First-principles data

Formula; System; Method; d(Si–O) of the new bond in the product [angstrom]; d(O–H) of the new bond in the product [angstrom]
SiO2(101) surface in the α-cristobalite phase with a silanol number of 4.9 OH/nm² (single silanols); "etch step (*NH)(*O)2SiF + H2O(g) → (*NH)(*O)SiF(OH) + *OH (H2O breaking the Si-O back bond; NH in place of one of the site's O neighbours), 1.63 nm² surface cell"; r²SCAN+rVV10; 1.63; 0.98